Compound; Case; Method; Remark; log10 of net reaction events per site per second at 150 °C, disregarding competing reactions; log10 of net reaction events per site per second at 250 °C, disregarding competing reactions; log10 of net reaction events per site per second at 350 °C, disregarding competing reactions
bare TiN(100); "reaction Mo(NMe2)4 → C8H23MoN4* + H* (by C-H scission, on the surface's metal atoms; Mo(NMe2)4 = tetrakis(dimethylamido)molybdenum) at a full inhibitor layer of acetylacetone (enol) (bound by Hacac → C5H7O2* + ½ H2; 3.4 per nm²), 1.78 nm² cell, gas at 10 Pa"; transition-state theory on r²SCAN+rVV10; "not checked against measurements; from a constrained structure, not a true saddle; its electronic state is in doubt; the final products' energy is unknown; with estimated vibrations"; -42.7; -35.9; -31.2
W (110), bare; "reaction Hf(NMe2)4 → Hf(NMe2)3* + NMe2* (Hf(NMe2)4 = tetrakis(dimethylamido)hafnium) at a full inhibitor layer of ethanol (bound by EtOH → C2H5O* + ½ H2; 6.7 per nm²), less one molecule per cell,, 1.48 nm² surface unit cell, gas-phase pressure of 10 Pa"; transition-state theory on r²SCAN+rVV10; "not checked against measurements; from a constrained structure, not a true saddle; the final products' energy is unknown; the reference layer relaxed to a lower form; with estimated vibrations"; -33.5; -28.5; -25.0